Computed values

* monoclinic Y$_2$CoGe$_2$ (No. 12): r²SCAN Y 4d partial density of states at the Fermi level per eV per Y atom 0.59, Co 3d partial density of states at the Fermi level per eV per Co atom 1.02, Ge 4s partial density of states at the Fermi level per eV per Ge atom 0.013, Ge 4p partial density of states at the Fermi level per eV per Ge atom 0.17